First-principles data

Compound  System  Method  Remark  Result
wurtzite Al0.83Sc0.17N with 8.33% Ga on the cation sublattice  σ = 0, Al36Sc8Ga4N48 SQS (one configuration), homogeneous P reversal, wurtzite → h-BN-like → inverted wurtzite  r2SCAN+rVV10  -  volume per cation at the transition state 20.89 Å³; (c/a)_TS 1.287; calculated band gap Eg (at the transition state) 2.65 eV
wurtzite GaN with La on 8.33% of the cation sites  (0001) film at +2% biaxial strain, one quasi-random Ga44La4N48 cell  r2SCAN+rVV10  -  V per cation 24.65 Å³; c/a lattice parameter ratio 1.565; average internal cell parameter u, in units of c 0.3842; mean in-plane stress (tensile positive) 6.9 GPa
Pca2₁ Hf0.5Zr0.5O2 with 6.25% Mg on cation sites, compensated by vacancies on 3.12% of O sites  zero stress, one Hf15Zr15Mg2O62 SQS supercell, best unconstrained minimum-energy path found for switching 32 f.u.  r2SCAN+rVV10  -  volume per cation at the transition state 33.42 Å³; calculated band gap Eg (at the transition state) 4.44 eV
tetragonal (P42/nmc) ZrO2 with Ta on 6.25% of the cation sites and N on 3.12% of the anion sites  stress-free, one quasi-random Zr30Ta2O62N2 cell  r2SCAN+rVV10  -  V per cation 33.64 Å³
wurtzite Al0.75Sc0.25N with Hf on 8.33% of the cation sites and C on 8.33% of the anion sites  stress-free, one quasi-random Al32Sc12Hf4C4N44 cell  r2SCAN+rVV10  -  V per cation 23.24 Å³; c/a lattice parameter ratio 1.505; average internal cell parameter u, in units of c 0.4022
polar orthorhombic (Pca21) HfO2 with Ce on 18.8% of the cation sites  stress-free, one quasi-random Hf26Ce6O64 cell, uniform polarization reversal with the polar and spacer layers swapping roles  r2SCAN+rVV10  another path to the same state is lower  volume per cation at the transition state 36.65 Å³; calculated band gap Eg (at the transition state) 2.41 eV
Hf0.5Zr0.5O2 (polar orthorhombic, No. 29) doped with La and Ta on 3.12% and 3.12% of the cation sites respectively  zero stress, one Hf15Zr15LaTaO64 SQS supercell, best unconstrained minimum-energy path found for switching 32 f.u.  r2SCAN+rVV10  -  volume per cation at the transition state 33.82 Å³; calculated band gap Eg (at the transition state) 4.41 eV
polar Pca2₁ phase of Hf0.5Zr0.5O2 with 6.25 cat.% Ti  ε = -3% (biaxial), (111) film, Hf15Zr15Ti2O64 SQS supercell, uniform P reversal, spacer and polar layers trading places  r2SCAN+rVV10  -  volume per cation at the transition state 32.89 Å³; calculated band gap Eg (at the transition state) 3.35 eV
Pca2₁ HfO2 with 3.12% Sr on cation sites, compensated by vacancies on 1.56% of O sites  in-plane cell vectors of the polar phase's (111) plane scaled by +1% biaxial strain, own orientation of lowest energy, one special quasi-random Hf31SrO63 cell  r2SCAN+rVV10  -  V per cation 33.75 Å³; mean in-plane stress (tensile positive) 3.6 GPa
tetragonal (P42/nmc) ZrO2 co-doped with 3.12 at.% Ba and 6.25 at.% Nb (cation basis)  stress-free, Zr29Nb2BaO64 SQS supercell, one configuration  r2SCAN+rVV10  the tetragonal cell is distorted, and is tetragonal only on average  V per cation 34.14 Å³
polar orthorhombic ZrO2 (space group Pca2₁)  (111) epitaxial film, in-plane biaxial strain -2%  r2SCAN+rVV10  -  V per cation 33.11 Å³; mean polar off-site displacement of the anion sublattice from fluorite 0.305 Å; mean in-plane stress (tensile positive) -8.4 GPa
wz-AlN with B on 16.7% of all cation sites, added plane by plane to adjacent (0001) layers  Al40B8N48 supercell, cell shape and volume relaxed to zero stress  r2SCAN+rVV10  -  V per cation 19.77 Å³; c/a lattice parameter ratio 1.566; average internal cell parameter u, in units of c 0.3750
wurtzite GaN with B on 4.17% of the cation sites  (0001) film at -3% biaxial strain, one quasi-random Ga46B2N48 cell  r2SCAN+rVV10  -  V per cation 21.07 Å³; c/a lattice parameter ratio 1.705; average internal cell parameter u, in units of c 0.3689; mean in-plane stress (tensile positive) -15.5 GPa
Mg-Si co-doped wurtzite GaN with 16.7% Mg and 16.7% Si on the cation sites  stress-free, Ga32Mg8Si8N48 SQS supercell, one configuration  r2SCAN+rVV10  -  V per cation 22.22 Å³; c/a lattice parameter ratio 1.619; average internal cell parameter u, in units of c 0.3781
polar Pca2₁ phase of Hf0.5Zr0.5O2 with 6.25 cat.% Ge  in-plane cell vectors of the polar phase's (111) plane scaled by 0% biaxial strain, own orientation of lowest energy, one special quasi-random Hf15Zr15Ge2O64 cell  r2SCAN+rVV10  -  V per cation 33.39 Å³; mean in-plane stress (tensile positive) -0.5 GPa
Pca2₁ HfO2 with 9.38% Be on cation sites, compensated by vacancies on 4.69% of O sites  stress-free, Hf29Be3O61 SQS supercell, one configuration  r2SCAN+rVV10  the polar phase is strongly distorted; a more distorted form of the stress-free polar phase is lower  V per cation 32.84 Å³; mean polar off-site displacement of the anion sublattice from fluorite 0.241 Å
Pca2₁ HfO2 with 6.25% Y on cation sites, compensated by vacancies on 1.56% of O sites  (111) growth plane, 0% biaxial strain, disorder represented by a single quasi-random Hf30Y2O63 supercell  r2SCAN+rVV10  -  V per cation 33.51 Å³; mean polar off-site displacement of the anion sublattice from fluorite 0.272 Å; mean in-plane stress (tensile positive) 0.2 GPa
polar Pca2₁ phase of ZrO2 with 6.25 cat.% Ge  +1% biaxially strained (111) film, disorder represented by a single Zr30Ge2O64 SQS, concerted polarization flip along the tetragonal pathway  r2SCAN+rVV10  -  volume per cation at the transition state 34.27 Å³; calculated band gap Eg (at the transition state) 4.40 eV
wz-AlN with In on 25% of all cation sites, added plane by plane to adjacent (0001) layers  Al36In12N48 supercell, cell shape and volume relaxed to zero stress  r2SCAN+rVV10  -  V per cation 23.15 Å³; c/a lattice parameter ratio 1.634; average internal cell parameter u, in units of c 0.3741
orthorhombic Pbca (antipolar) ZrO2 doped with Ta at a 12.5% cation-site fraction, charge balanced by cation vacancies at a 3.12% cation-site fraction  stress-free, Zr27Ta4O64 SQS supercell, one configuration  r2SCAN+rVV10  -  V per cation 33.22 Å³
Mg-Ta co-doped wurtzite AlN with 25% Mg and 12.5% Ta on the cation sites  zero stress, one Al30Mg12Ta6N48 SQS supercell, best unconstrained minimum-energy path found for switching 48 f.u.  r2SCAN+rVV10  -  volume per cation at the transition state 21.61 Å³; (c/a)_TS 1.330; calculated band gap Eg (at the transition state) 1.58 eV
layered hexagonal phase of GaN containing calcium at 16.7% and titanium at 16.7% of the cation sites, constrained to stay flat  stress-free, Ga32Ca8Ti8N48 SQS supercell, one configuration  r2SCAN+rVV10  -  V per cation 23.72 Å³; c/a lattice parameter ratio 1.335
Lu-doped zinc-blende Al0.83Sc0.17N (12.5% of cations replaced)  stress-free, Al34Sc8Lu6N48 SQS supercell, one configuration  r2SCAN+rVV10  -  V per cation 23.38 Å³
polar orthorhombic (Pca2_1) ZrO2, Gd on 6.25% of cation sites, Ge on 3.12% of cation sites, compensating O vacancies on 1.56% of O sites  at zero stress, one Zr29Gd2GeO63 SQS realization, spatially uniform switching, roles of polar and spacer layers exchanged  r2SCAN+rVV10  4f levels left out  volume per cation at the transition state 34.41 Å³; calculated band gap Eg (at the transition state) 4.13 eV